DFT results

Compound; System; Theory; Remark; E_bind of H (isolated-atom reference, positive = stable against loss of the atom), same charge +5 with and without the atom [eV]; E_bind of H (isolated-atom reference, positive = stable against loss of the atom), same charge +1 with and without the atom [eV]; Energy required to remove the H atom to a free atom, with the Fermi level at the VBM of amorphous In2O3 [eV]; Energy released on binding a free H atom, with the Fermi level at mid-gap of amorphous In2O3 [eV]; Energy required to remove the H atom to a free atom, with the Fermi level at the CBM of amorphous In2O3 [eV]
O-site N with added H close to the a-HfO2/a-In2O3 interface; 2.3 Å into the a-In2O3 from interface 1; HISS; "one site in one model; includes a wider rearrangement of the stack; the passivant doesn't stay bonded at the defect; its depth differs with its charge; not checked against measurements"; 3.64; 4.06; 6.49; 5.01; 4.26